Computed values

trigonal SrMoAsO6 in P312, no. 149 by r²SCAN+U -> nearest-neighbour As–O distance 1.84 Å, nearest-neighbour Mo–O distance 1.97 Å, nearest-neighbour Sr–O distance 2.56 Å